First-principles data

ordered Hg0.25Cd0.75S in P-43m, Li_Cd center
functional: r2SCAN+rVV10 with HSE06 band edges
(+1/-1) CTL above the VBM: 0.33 eV
(+1/-1) CTL below the CBM: 1.33 eV

alpha-AlPO4, V_O center, Wyckoff 6c, x = 0.12, y = 0.71, z = 0.27
functional: DD-RSH-CAM
remark: further charges may be stable
(+2/0) CTL above the VBM: 4.74 eV
(+2/0) CTL below the CBM: 6.19 eV

MgCaP2O7 in P-1, Mg_Ca center
functional: r2SCAN with HSE06 band edges
(+1/0) CTL above the VBM: 1.31 eV
donor ionization energy (+1/0): 5.90 eV

ordered Cu2Cd0.5Zn0.5SnS4 in P-42m, Al_Sn center, Wyckoff 1c, x = 0, y = 0, z = 0.5
functional: HSE06
acceptor ionization energy (0/-1): 0.06 eV
(0/-1) CTL below the CBM: 1.07 eV

InSb2S4Cl in C2/m, V_In center
functional: DD-RSH-CAM
remark: further charges may be stable
(+3/+2) CTL above the VBM: 0.54 eV
(+3/+2) CTL below the CBM: 1.78 eV
(+2/+1) CTL above the VBM: 0.84 eV
(+2/+1) CTL below the CBM: 1.47 eV
(+1/-3) CTL above the VBM: 1.28 eV
(+1/-3) CTL below the CBM: 1.03 eV

KErO2 in #166, cobalt substituting for erbium
functional: HSE06
remark: 4f levels left out
(+2/+1) CTL above the VBM: 0.28 eV
(+2/+1) CTL below the CBM: 5.36 eV
(+1/0) CTL above the VBM: 0.69 eV
donor ionization energy (+1/0): 4.94 eV
acceptor ionization energy (0/-1): 1.93 eV
(0/-1) CTL below the CBM: 3.71 eV

HgLiCsTe2 in I-4m2, V_Hg center
functional: r2SCAN+rVV10 with HSE06 band edges
remark: further charges may be stable
(+2/0) CTL above the VBM: 0.19 eV
(+2/0) CTL below the CBM: 1.31 eV
(-1/-2) CTL above the VBM: 0.75 eV
(-1/-2) CTL below the CBM: 0.75 eV

AlPS4 in P-42c, S_i center
functional: HSE06
(+1/0) CTL above the VBM: 0.27 eV
donor ionization energy (+1/0): 3.45 eV
(0/-2) CTL above the VBM: 2.92 eV
(0/-2) CTL below the CBM: 0.80 eV

monoclinic HfO2, In_Hf–Cu_i complex
functional: r2SCAN
(+2/+1) CTL above the VBM: 0.57 eV
(+1/0) CTL above the VBM: 2.07 eV

monoclinic ZrO2 in P21/c, Nb on Zr's site next to interstitial F
functional: HSE06
remark: Nb_Zr–F_i can rearrange into a lower defect
(+1/0) CTL above the VBM: 1.00 eV
donor ionization energy (+1/0): 4.21 eV
acceptor ionization energy (0/-1): 3.96 eV
(0/-1) CTL below the CBM: 1.24 eV
(-1/-2) CTL above the VBM: 4.54 eV
(-1/-2) CTL below the CBM: 0.66 eV

ZrBaO3 in I4/mcm, Cl_O center, 4a site at (0, 0, 0.25)
functional: HSE06
remark: further charges may be stable
(+1/0) CTL above the VBM: 4.70 eV
donor ionization energy (+1/0): 0.00 eV

NaErS2 in R-3m, Er on Na's site
functional: r2SCAN with HSE06 band edges
remark: further charges may be stable; 4f levels left out
(+2/+1) CTL above the VBM: 3.05 eV
(+2/+1) CTL below the CBM: 0.20 eV
(+1/0) CTL above the VBM: 3.20 eV
donor ionization energy (+1/0): 0.05 eV

Ca3AsN in Pnma, H_i center
functional: HSE06
(+1/-1) CTL above the VBM: 1.35 eV
(+1/-1) CTL below the CBM: 0.35 eV

Al2Se3 in Cc, Mn_Al center, 4a site at (0, 0.07, 0)
functional: HSE06
acceptor ionization energy (0/-1): 0.46 eV
(0/-1) CTL below the CBM: 2.43 eV

HP3-SiS2, B_Si center
functional: DD-RSH-CAM
remark: further charges may be stable
(+1/-1) CTL above the VBM: 1.40 eV
(+1/-1) CTL below the CBM: 3.50 eV

MgZn4S5 in P3m1, Gd on Zn's site, site 1b at 1/3 2/3 0.1
functional: HSE06
remark: further charges may be stable; 4f levels left out
(+1/0) CTL above the VBM: 3.40 eV
donor ionization energy (+1/0): 0.05 eV

SnSr6O8 in Fm-3m, V_O center, at (0.21, 0, 0) on a 24e lattice site
functional: DD-RSH-CAM
remark: further charges may be stable
(+2/+1) CTL above the VBM: 3.68 eV
(+2/+1) CTL below the CBM: 2.01 eV
(+1/0) CTL above the VBM: 4.10 eV
donor ionization energy (+1/0): 1.59 eV

ScCuSrS3 in Cmcm, V_Sr center
functional: r2SCAN with HSE06 band edges
remark: further charges may be stable
(-1/-2) CTL above the VBM: 0.26 eV
(-1/-2) CTL below the CBM: 1.62 eV

chromatite (CrCaO4), Li_Ca center
functional: HSE06
remark: further charges may be stable
acceptor ionization energy (0/-1): 0.76 eV
(0/-1) CTL below the CBM: 2.94 eV

ordered Hf0.5Zr0.5O2 in Pc, La_Zr–V_O complex, modeled as an ordered alloy
functional: HSE06
(-1/-3) CTL above the VBM: 5.20 eV
(-1/-3) CTL below the CBM: 0.38 eV

monoclinic Ga2O3, C_O–Hf_Ga complex
functional: HSE06
remark: the host may rearrange around C_O–Hf_Ga(+2)
(+2/+1) CTL above the VBM: 1.95 eV
(+2/+1) CTL below the CBM: 2.23 eV

ordered Sn0.5Ge0.5O2 in Cmmm, V_Ge center
functional: HSE06
(-3/-4) CTL above the VBM: 2.24 eV
(-3/-4) CTL below the CBM: 0.72 eV

ordered Mg0.5Cd0.5O in Cm, Pr_Cd center, 2a site at (0.51, 0, 0.51)
functional: HSE06
remark: 4f levels left out
(+1/0) CTL above the VBM: 2.36 eV
donor ionization energy (+1/0): 0.06 eV

ordered MgSe0.2S0.8 in I4/mmm, Mg_i center
functional: HSE06
remark: further charges may be stable
(+2/+1) CTL above the VBM: 2.95 eV
(+2/+1) CTL below the CBM: 0.56 eV